First-principles data

Crystal	Symmetry	System	Theory	Density of states within about 0.2 eV of the Fermi level [states/eV per atom]	Mean Fermi velocity [10⁵ m/s]	Energy relative to the unstrained cell [meV/atom]	Mean in-plane stress, positive in tension [GPa]
fluorite-type lutetium dihydride	Fm-3m	+0.75% biaxial strain in the (110) plane	r2SCAN+D3(BJ)	0.182	7.664	0.579	1.710